crystal	space group	case	method	remark	result
monoclinic Ba(ClO$_3$)$_2$·H$_2$O	C2/c, #15	F$_{O}$, Wyck. 4e, frac. coords [0, 0.8, 0.25]	r²SCAN with HSE06 band edges	further charges may be stable	(+/0) thermodynamic transition level above the valence band edge 2.80 eV; (+/0) thermodynamic transition level below the conduction band edge 4.30 eV; (0/-) thermodynamic transition level above the valence band edge 3.68 eV; (0/-) thermodynamic transition level below the conduction band edge 3.42 eV
(010) α-Gd$_2$NCl$_3$ surface	-	outermost layer 0.5 Cl (out of NCl), subsurface Gd, Cl, NCl$_{0.5}$ (out of NCl) and Cl	DFT-r2SCAN	-	surface LUMO depth below the bulk conduction band minimum 0.11 eV; mean in-plane tensile surface stress 0.3 N/m